{"compound": "LaYSi2", "space_group": "Amm2", "system": "in the CaLaSi2 lattice", "method": "SCAN", "density of states within about 0.2 eV of the Fermi level [states/eV per atom]": 0.652, "mean Fermi velocity [10⁵ m/s]": 3.323}
{"compound": "In5Pd2Sr", "space_group": "C2/m", "system": "in the SrCu2In5 lattice", "method": "PBEsol", "density of states within about 0.2 eV of the Fermi level [states/eV per atom]": 0.314}